Computed values

DFT (PBEsol) predicts that RuNiSi4 in R-3m, rhombohedral (P = 8 GPa) has a relative change in volume ΔV/V0 of -4.255 %.

DFT (r2SCAN) gives MgCd2S3 in P63mc (at 3 GPa) a relative change in volume ΔV/V0 of -4.401 %.

DFT (r2SCAN) predicts that Cu4InBi in P-6m2, hexagonal (P = 4 GPa) has a relative change in volume ΔV/V0 of -4.236 %.

DFT (PBEsol) gives Zr2CS MAX phase (P = 2.5 GPa) a relative change in volume ΔV/V0 of -1.337 %.

DFT (PBEsol) gives ordered FeSn0.5Si0.5 in P-6m2, hexagonal (P = 6 GPa) a relative change in volume ΔV/V0 of -3.372 %.

r²SCAN+D3(BJ) gives Sb2PI in P3m1, trigonal (P = 6 GPa) a relative change in volume ΔV/V0 of -11.20 %.

DFT (PBE) predicts that Ta3Co8Al in R3m (at 15 GPa) has a relative change in volume ΔV/V0 of -5.626 %.

PBE+D3(BJ) gives Al2B2N3As in R3m, rhombohedral (P = 2 GPa) a relative change in volume ΔV/V0 of -1.855 %.

DFT (PBEsol) predicts that Y2Ti2O5S2 in I4/mmm (at 8 GPa) has a relative change in volume ΔV/V0 of -4.736 %.

DFT (PBE) predicts that tetragonal BeSO4 (P = 2 GPa) has a relative change in volume ΔV/V0 of -5.756 %.

rev-vdW-DF2 gives ScGe2SbTe5 in P3m1, trigonal (P = 4 GPa) a relative change in volume ΔV/V0 of -7.363 %.

DFT (r2SCAN) predicts that LaScO3 in P3m1, trigonal (P = 16 GPa) has a relative change in volume ΔV/V0 of -9.620 %.

DFT (PBE) predicts that GaAlBN3 in P3m1, trigonal (P = 3 GPa) has a relative change in volume ΔV/V0 of -1.378 %.

PBE+D3(BJ) gives Mo3ReS8 in P-6m2, hexagonal (P = 1.5 GPa) a relative change in volume ΔV/V0 of -2.599 %.

DFT (PBEsol) gives Re3O4 in R-3m (at 3 GPa) a relative change in volume ΔV/V0 of -0.893 %.

DFT (LDA) predicts that Sr3Mo2O9 in R-3c, rhombohedral (P = 1.5 GPa) has a relative change in volume ΔV/V0 of -1.440 %.